Calculated properties

gas-phase dissociative ionization e⁻ + SiMe2(nBu) → SiMe2⁺ + nBu + 2 e⁻
functional: PBE0-D3(BJ)//ωB97X-D3(BJ)
remark: not checked against measurements
0 K thermochemical threshold energy: 10.23 eV

gas-phase dissociative ionization e⁻ + MoO2Cl2(SMe2) → MoO2Cl2 + Me2S⁺ + 2 e⁻
functional: PBE0-D3(BJ)//ωB97X-D3(BJ)
remark: not checked against measurements
0 K thermochemical threshold energy: 9.06 eV

gas-phase electron-impact dissociative ionization e + CClI → CCl⁺ + I + 2e
functional: B2GP-PLYP-D3(BJ)//ωB97X-D3(BJ)
remark: this method's mean absolute error is over its lab check's limit
0 K thermochemical threshold energy: 10.77 eV

SnBr₂ + H⁺ + 2e⁻ channel in the electron ionization of gas-phase SnHBr₂
functional: r2SCAN-D4//ωB97X-D3(BJ)
remark: not checked against measurements
0 K thermochemical threshold energy: 14.79 eV

SiCl₂ + I⁺ + 2e⁻ channel in the electron ionization of gas-phase SiCl₂I
functional: CCSD(T)//ωB97X-D3(BJ)
remark: not checked against measurements
0 K thermochemical threshold energy: 11.55 eV

gas-phase dissociative ionization e⁻ + HfCl3(NMe2) → HfCl3⁺ + NMe2 + 2 e⁻
functional: B2GP-PLYP-D3(BJ)//ωB97X-D3(BJ)
remark: not checked against measurements
0 K thermochemical threshold energy: 12.09 eV

dissociative electron ionisation of isolated MoCl₂(CO)₂ (products: MoCl₂(CO), CO⁺, 2 e⁻)
functional: r2SCAN-D4//ωB97X-D3(BJ)
remark: not checked against measurements; a ground state's spin is unsure
0 K thermochemical threshold energy: 15.96 eV

gas-phase dissociative ionization e⁻ + Mo(allyl)(CO) → Mo(CO) + allyl⁺ + 2 e⁻
functional: r2SCAN-D4//ωB97X-D3(BJ)
remark: not checked against measurements; a ground state's spin is unsure
0 K thermochemical threshold energy: 11.09 eV

the gas-phase dissociative ionization e⁻ + LuBr2 → LuBr + Br⁺ + 2 e⁻
functional: PBE0-D3(BJ)//ωB97X-D3(BJ)
remark: not checked against measurements
0 K thermochemical threshold energy: 15.69 eV

gas-phase dissociative electron attachment e⁻ + Mo(EtCp)(CO)2(NO) → Mo(EtCp)(CO)(NO)⁻ + CO
functional: ωB97M-V//ωB97X-D3(BJ)
remark: not checked against measurements
0 K thermochemical threshold energy: 0.58 eV

gas-phase dissociative ionization e⁻ + InMe2(StBu) → InMe2⁺ + StBu + 2 e⁻
functional: PBE0-D3(BJ)//ωB97X-D3(BJ)
remark: not checked against measurements
0 K thermochemical threshold energy: 8.94 eV

Cl-loss channel forming GeF₃⁻ in DEA to gaseous GeF₃Cl
functional: PBE0-D3(BJ)//ωB97X-D3(BJ)
remark: not checked against measurements
0 K thermochemical threshold energy: 0.27 eV

reaction CCl₃Br(g) + e⁻ → CCl₂Br(g) + Cl⁻(g)
functional: CCSD(T)//ωB97X-D3(BJ)
remark: not checked against measurements
0 K thermochemical threshold energy: -0.62 eV

electron-attachment-induced CO loss from gas-phase Co(SiCl₃)(CO)₃ giving Co(SiCl₃)(CO)₂⁻
functional: ωB97M-V//ωB97X-D3(BJ)
remark: not checked against measurements; the double hybrid and the other functionals disagree
0 K thermochemical threshold energy: -1.47 eV

the gas-phase dissociative electron attachment e⁻ + In(iPr)3 → In(iPr)2 + iPr⁻
functional: ωB97M-V//ωB97X-D3(BJ)
remark: not checked against measurements
0 K thermochemical threshold energy: 2.52 eV

the gas-phase ion-pair formation e⁻ + ZrClBr → ZrCl⁺ + Br⁻ + e⁻
functional: B2GP-PLYP-D3(BJ)//ωB97X-D3(BJ)
remark: not checked against measurements
0 K thermochemical threshold energy: 8.05 eV

gas-phase dissociative ionization e⁻ + ZrCp2 → ZrCp + Cp⁺ + 2 e⁻
functional: r2SCAN-D4//ωB97X-D3(BJ)
remark: not checked against measurements; a ground state's spin is unsure
0 K thermochemical threshold energy: 12.81 eV

gas-phase dissociative ionization e⁻ + SnHEt2 → SnEt2⁺ + H + 2 e⁻
functional: B2GP-PLYP-D3(BJ)//ωB97X-D3(BJ)
remark: not checked against measurements
0 K thermochemical threshold energy: 9.23 eV

gas-phase electron-impact dissociative ionization e + Ir(CO)(NH₃) → Ir(CO)⁺ + NH₃ + 2e
functional: CCSD(T)//ωB97X-D3(BJ)
remark: not checked against measurements
0 K thermochemical threshold energy: 10.46 eV

CCl₂I + I⁺ + 2e⁻ channel in the electron ionization of gas-phase CCl₂I₂
functional: PBE0-D3(BJ)//ωB97X-D3(BJ)
0 K thermochemical threshold energy: 11.87 eV

the gas-phase dissociative electron attachment e⁻ + Co(acac) → Co⁻ + acac, acac: acetylacetonato
functional: r2SCAN-D4//ωB97X-D3(BJ)
remark: not checked against measurements
0 K thermochemical threshold energy: 2.95 eV

gas-phase electron-impact dissociative ionization e + HfH₂Cl₂ → HfH₂Cl⁺ + Cl + 2e
functional: r2SCAN-D4//ωB97X-D3(BJ)
remark: not checked against measurements
0 K thermochemical threshold energy: 13.00 eV

electron-induced heterolytic dissociation InH₂(OH₂) → InH₂⁻ + H₂O⁺ in the gas phase
functional: r2SCAN-D4//ωB97X-D3(BJ)
remark: not checked against measurements
0 K thermochemical threshold energy: 11.44 eV

H-loss channel forming SnI₂⁻ in DEA to gaseous SnHI₂
functional: B2GP-PLYP-D3(BJ)//ωB97X-D3(BJ)
remark: not checked against measurements
0 K thermochemical threshold energy: -0.78 eV